First-principles data

| Formula | Space group | System | Method | Remark | Result |
|---|---|---|---|---|---|
| CF/β-Si₃N₄(0001) adsorption system with site densities of 6.0 per nm² for NH₂ and 6.0 per nm² for NH | - | 0.67 intact molecules per nm² | r²SCAN+rVV10 | at best metastable, as a reacted form is lower in r2SCAN+rVV10 | shortest bond from adsorbate C to surface N 1.53 Å; largest change in C-F bond length on adsorption 0.127 Å |
| H-transfer step from adsorbed CHCHCHCHC to the Rh(111) surface, CHCHCHCHC* → CCHCHCHC* + H* | - | - | harmonic transition-state theory on RPBE//rev-vdW-DF2 | - | log10 of the forward rate constant in s⁻¹ (200 °C) 10.8; log10 of the forward rate constant in s⁻¹ (300 °C) 11.3; log10 of the forward rate constant in s⁻¹ (400 °C) 11.7; log10 of the backward rate constant in s⁻¹ (300 °C, per site at unit coverages) 7.4 |
| Σ19 (331)[1-10] symmetric tilt grain boundary in diamond-cubic Ge | - | - | DFT-PBEsol | not checked against measurements; may not be converged | work of separation 2.07 J/m² |
| complex formation step NH₃ + [Au(NH₃)₃(H₂O)]³⁺ ⇌ [Au(NH₃)₄]³⁺ + H₂O in aqueous medium | - | - | ωB97M-V/SMD//B3LYP-D4 with no outer waters | this method missed its lab check; the method's mean absolute error on like measurements is 8.1 log units | log10 of the binding constant at 25 °C 16.0; standard Gibbs energy of reaction at 25 °C -91.5 kJ/mol |
| Al/Co-terminated CoAl(110) with adsorbed CH₃OH | - | - | rev-vdW-DF2 | this method missed its lab check | adsorption energy (negative if bound) -0.62 eV; formation energy (against CH4(g), H2O(g) and H2(g)) 0.56 eV |
| oxygen vacancy (V_O) in the vicinity of the Si₄O₅N₂/Si(001) interface | - | distance to interface 1 = 2.8 Å, in a-Si₄O₅N₂, Si coordination number 2 | DFT-HSE06 | one site in one model; one charge is only metastable; includes a wider rearrangement of the stack; not converged with the cell's size; this method missed its lab check | transition level above valence band of Si (+2/0) -0.56 eV; transition level below conduction band of Si (+2/0) 1.69 eV; transition level above valence band of amorphous Si4O5N2 (+2/0) 1.84 eV; transition level below conduction band of amorphous Si4O5N2 (+2/0) 4.16 eV; transition level above valence band of Si (+1/0) -0.84 eV; transition level below conduction band of Si (+1/0) 1.97 eV |
| AlB2-type niobium diboride | - | single-crystalline, specularity parameter p = 0, average over crystal orientations | r²SCAN + a Boltzmann size-effect model | not checked against measurements; its bulk resistivity comes from a calculation that missed its lab check | square-wire resistivity at 295 K (5 nm wide) 21.6 μΩ cm; square-wire resistivity at 295 K (10 nm wide) 15.5 μΩ cm; square-wire resistivity at 295 K (20 nm wide) 12.5 μΩ cm; square-wire resistivity at 295 K (50 nm wide) 10.8 μΩ cm |
| supported Sn_4 cluster on bare AlN(10-10) | - | prior to any reaction with the substrate | r²SCAN+rVV10 | this method missed its lab check | energy of the heaped or upright form less the flat-lying form 1.00 eV |
| molybdenum disilicide | I4/mmm | C11b crystal, stretched in the [111] direction, cell otherwise free to relax | RPBE | past the first instability in r2SCAN | true tensile stress (at 12.5% tensile strain) 33.0 GPa; true tensile stress (at 15% tensile strain) 35.1 GPa; true tensile stress (at 16.8% tensile strain) 35.5 GPa; true tensile stress (at 17.5% tensile strain) 35.5 GPa; true tensile stress (at 18.8% tensile strain) 34.8 GPa; true tensile stress (at 20% tensile strain) 32.9 GPa |
| amorphous indium gallium zinc oxide with an atomic ratio of In:Ga:Zn = 2:1:1 | - | In atom (bonded to 6 O; 2.71 Å from the defect) at interstitial H (charge -1; as H on metal; nearest metals In at 1.8 Å, Ga at 2.6 Å, Zn at 2.7 Å, Zn at 2.7 Å and In at 2.7 Å) | LAK on r²SCAN geometries | such values missed their lab check, which had only other elements; a learned potential made the glass; usually not the lowest form at this charge; includes a lasting rearrangement of the glass | quadrupole coupling C_Q of ¹¹⁵In -178 MHz |
| bare Ru(0001) surface | - | band of the rock of CH3 bonded to N (mixed with the antisymmetric N-C stretch of CH3 bonded to N; the 3rd highest in wavenumber of 4 such; 2 modes per cell) at the reacting site after the step Hf(NMe2)4 → Hf(NMe2)3* + NMe2*, 1.0 nm² surface cell | r²SCAN+rVV10 | not checked against measurements; the product may have lower forms | infrared intensity (per cell, field normal to the surface) 0.0 km/mol |
| amorphous In-Ga-Zn oxide (In:Ga:Zn = 3:1:2) | - | Zn atom (bonded to 4 O at 1.87 to 2.07 Å), defect-free, quenched sample 1 | HSE06 on r²SCAN geometries | such values missed their lab check; a learned potential made the glass | quadrupole coupling C_Q of ⁶⁷Zn -31.1 MHz |
| Si-N bond breaking by H2O (H₃PO₄-assisted, aqueous, Si3N4 cluster model Si(NH₂)F₂-NH₂) | - | extra explicit waters: 3, etchant: 1 M, mechanism: associative | r²SCAN-D4/SMD//B3LYP-D4 | this method missed its lab check; ωB97M-V's Si-N barriers are far below those from measured etch rates | Gibbs energy barrier at 25 °C (largest rise from the reactants or any minimum reached first) 62.3 kJ/mol; log10 of the Eyring rate per bond in s⁻¹ (25 °C, 1 mol/L of etchant) 1.9 |
| Ir | Fm-3m | A step (close-packed, with a square microfacet) on the (111) surface, unreconstructed, one layer high | r²SCAN+rVV10 on rescaled PBEsol geometries | not checked against measurements; not resolved from the numerical error | step-step repulsion coefficient A (in an energy per length of A/w² for terraces of width w) 218 meV Å |
| reaction HN(CH3)2* → N(CH3)2* + H* on Si-terminated ZrSi2(021) (axes c < a < b) | - | - | rev-vdW-DF2 | - | N-H distance in the transition state (breaking bond) 1.56 Å; magnitude of the transition state's imaginary frequency (rigid slab) 1114 cm-1; net Bader charge on the adsorbate in the transition state -0.65 e; zero-point correction to the forward barrier -0.23 eV |
| gas-phase dissociation Ta(OMe)5⁺ → Ta(OMe)4 + OCH3⁺ (rearranged) | - | - | ωB97M-V//ωB97X-D3(BJ) | not checked against measurements | dissociation energy at 0 K 3.34 eV |
| single gas-phase pair of neutral Ni and Sb atoms | - | most stable electronic state found | scalar-relativistic r²SCAN | - | highest occupied orbital energy (2.2 Å apart) -5.16 eV |
| silicon-doped wurtzite Al₀.₇₅Sc₀.₂₅N (6.25% of the cation sites) with 2.08% compensating cation vacancies | - | (0001) layer biaxially strained by +1%, one Al₃₂Sc₁₂Si₃N₄₈ quasirandom cell, no configurational averaging | r²SCAN+rVV10 | - | effective coordination number of Al 3.9; mean bond length of Al 1.905 Å; effective coordination number of Sc 4.1; mean bond length of Sc 2.086 Å; effective coordination number of Si 3.8; mean bond length of Si 1.777 Å |
| dried non-crystalline SiO₂ with strained, surface-exposed Si and free OH at an areal density of 1.4 nm⁻² | - | Si atom (in SiH3; bonded to 3 H, and to O of the surface) of reacted SiH4 (split into SiH3 (on O) and H (on Si)), adsorbate coverage of 0.69 per nm² | HSE06 ΔSCF on r²SCAN+rVV10 geometries | not checked against measurements; one small patch, and a learned potential made the glass; the surface is metastable, as it has a lower form; other products may be lower | core-level Si 2p3/2 binding-energy shift (relative to Si bonded to 4 H in gaseous SiH4) 0.65 eV |
| the aqueous cleavage of the Si-O bond of Si(OH)3-OSi(OH)3 (a cluster model of SiO2) by acid hydrolysis with H3O⁺ | - | 3 further explicit waters, etchant at 1 mol/L, associative path | LC-ωPBE-D3(BJ)/SMD//B3LYP-D4 | this method missed its lab check; the change with temperature is unreliable; probably too high, as the hydronium must stay beside the bond | log10 of the Eyring rate per bond in s⁻¹ (80 °C, 1 mol/L of etchant) -2.3; log10 of the Eyring rate per bond in s⁻¹ (160 °C, 1 mol/L of etchant) -1.4 |
| surface-fluorinated α-Al₂O₃(0001), 15.3 F nm⁻² | - | reaction Al(HCOO)* + 2 F* → Al vacancy + AlF2(HCOO)(g) at a top Al atom (originally bonded to 3 O and 3 F), 1.37 nm² supercell | HSE06-D3(BJ)//r²SCAN+rVV10 | not checked against measurements | desorption energy of the etch product 3.72 eV |
| vitreous MgAl₂O₄ | - | reaction Mg-O + H2O → Mg-OH + H-O of one molecule with one Mg-O bond, at one 1.97 Å bond picked for a low transition state, with the attacked Mg bonded to 5 O, and the leaving O to 1 Al and 2 Mg at angles of 94° and 137° to the bond, in the product | r²SCAN+rVV10 | a learned potential made the glass; other bonds change too; the molecule falls apart with no barrier; the attacked bond doesn't fully break | distance from the attacked Mg to the leaving O 2.07 Å; distance from the attacked Mg to the molecule's O 2.15 Å; distance from the molecule's O to the transferred H 1.50 Å; distance from the leaving O to the transferred H 1.01 Å |
| gaseous WOCl4(thf) | - | thf: tetrahydrofuran | PBE0-D3(BJ) | - | shortest W-O distance (centre to ligand) 1.666 Å; longest W-O distance (centre to ligand) 2.365 Å; W-Cl distance (centre to ligand) 2.306 Å; intrinsic atomic orbital charge on the central W 1.55 e; Bader charge on the central W 2.74 e |
| quartz-type germanium dioxide | - | vacant Ge site (Va_{Ge}), charge -3, spin 1/2, about C1 symmetry, nucleus: Ge with 4 O at 1.73 to 1.77 Å, 1.77 Å from the atom with the most spin | DD-PBE0 on HSE06 geometries | this charge is never the stable one; the isotropic part lacks core polarization | isotropic ⁷³Ge hyperfine coupling a 27.9 MHz; axial ⁷³Ge hyperfine coupling b (A∥ = a + 2b) 0.57 MHz |
| P21/c monoclinic phase of Hf₀.₅Zr₀.₅O₂ with Sm dopants at 6.25% of cation sites and charge-neutralizing O vacancies at 1.56% of sites | - | 0 GPa, Hf₁₅Zr₁₅Sm₂O₆₃ quasirandom supercell, single configuration | HSE06 on r²SCAN+rVV10 geometries | not checked against measurements; 4f levels left out | calculated band gap (counting any defect levels) 5.3 eV |
| diamond cubic Si | Fd-3m | Al on Si's site next to interstitial H, charge 0, Cs symmetry | RPBE at r²SCAN's lattice | - | bond length H-Si (at the defect, 64-site cell, one k-point) 1.545 Å; bond length Al-H (at the defect, 64-site cell, one k-point) 1.707 Å |
| 4H-silicon carbide | - | vacancy–O complex (Va_{Si}–O_{C}), hk pair with h on the C sublattice and k on the Si sublattice, net magnetic moment 2 μB when the charge is 0 and 1 μB when it is -1 | HSE06 + one-dimensional multiphonon theory | from an extrapolated curve; other routes probably dominate; such values missed their lab check badly, and real capture can be far faster | direct multiphonon capture cross-section at 300 K (electron capture at charge 0) 3e-20 cm²; direct multiphonon capture cross-section at 150 K (electron capture at charge 0) 2.8e-20 cm²; direct multiphonon capture cross-section at 450 K (electron capture at charge 0) 4.7e-20 cm²; direct multiphonon capture coefficient at 300 K (electron capture at charge 0) 5.8e-13 cm³/s; activation energy of the capture cross-section near 300 K (electron capture at charge 0) 0.02 eV |
| reaction of the silicon oxynitride model cluster Si(NH₂)(OH)₂-OSiH₃ with aqueous F⁻ to break the Si–O bond | - | extra explicit waters: 3, etchant: 1 M, mechanism: associative | r²SCAN-D4/SMD//B3LYP-D4 | this method missed its lab check; the change with temperature is unreliable | log10 of the Eyring rate per bond in s⁻¹ (80 °C, 1 mol/L of etchant) 3.7 |
| C-doped Σ3 (111)[1-10] symmetric tilt grain boundary in bcc W | - | area per solute atom of 0.70 nm² | DFT-PBEsol | the same calculation in r2SCAN missed its lab check | segregation energy from an interstitial site in bulk W (negative if bound) (most stable site) -3.11 eV |
| interstitial oxygen near the interface between amorphous HfO₂ and the underlying amorphous In₃GaZn₂O₈ | - | a-HfO₂ side, 2.8 Å from interface 1, nearest neighbors 3 Hf and 1 O (q = +2), 3 Hf (q = -2) | HISS | one site in one model; one charge is only metastable; the glass itself may hold the carrier; the defect moves or rebonds away from this site; a charge may be bound only by the small cell; the same calculation in HSE06 missed its lab check | transition level above valence band of amorphous In3GaZn2O8 (+1/0) -0.07 eV |
| the reaction SiCl2I* → SiCl2* + I* on Si-terminated TaSi2(10-12) | - | - | rev-vdW-DF2 | - | Si-I distance in the transition state (breaking bond) 3.31 Å; magnitude of the transition state's imaginary frequency (rigid slab) 52 cm-1; net Bader charge on the adsorbate in the transition state -0.54 e; zero-point correction to the forward barrier -0.01 eV |
| OH adsorbed on TiN(111), with a full layer of NH in the places of the next N | - | coverage 1.08 per nm², intact | r²SCAN+rVV10 | an idealized termination; a bond of the surface opens | deformation energy of the surface 2.86 eV; deformation energy of the adsorbate 0.01 eV; interaction energy of the deformed adsorbate and surface -5.81 eV; nonlocal dispersion term of the adsorption energy 0.02 eV; zero-point energy change on adsorption 0.09 eV; highest harmonic wavenumber of the adsorbate 3900 cm-1 |